DFT results

## initially bare tetragonal SrTiO3(001), SrO-ended, after replacing 2.5 O per nm² by S, cell area 1.21 nm²
RPBE//r2SCAN+rVV10 results
vacuum potential energy step change from the unmodified surface, relative to the deep-slab potential: 1.81 eV

## rearranged clean β-Si$_{3}$N$_{4}$(0001) + 12.0 Cl(ads) per nm², cell area 1.50 nm²
HSE06//r2SCAN+rVV10 results
remark: a rebuilt layer, which a real surface needn't reach
vacuum potential energy step change from the unmodified surface, relative to the deep-slab potential: 0.56 eV

## initially bare WO$_{3}$(001) (monoclinic phase) + 3.7 HF/nm² adsorbed, cell area 1.08 nm²
HSE06//r2SCAN+rVV10 results
vacuum potential energy step change from the unmodified surface, relative to the deep-slab potential: 0.13 eV

## initially bare hexagonal La2O3(0001), after replacing 5.8 O per nm² by 2 Br each, 1.20 nm² cell
HSE06//r2SCAN+rVV10 results
remark: a rebuilt layer, which a real surface needn't reach
vacuum potential energy step change from the unmodified surface, relative to the deep-slab potential: 1.59 eV

## monolayer H-terminated Ge(111) (one H per top Ge atom) after adsorbing 1.6 HCl molecules per nm², cell area 1.25 nm²
r2SCAN+rVV10 results
remark: a rebuilt layer, which a real surface needn't reach; this method missed its lab check on level shifts
vacuum potential energy step change from the unmodified surface, relative to the deep-slab potential: 0.73 eV

## initially bare α-Al2O3(1-102), after adsorbing 8.2 HBr per nm², 1.22 nm² cell
HSE06//r2SCAN+rVV10 results
remark: a rebuilt layer, which a real surface needn't reach
vacuum potential energy step change from the unmodified surface, relative to the deep-slab potential: 2.92 eV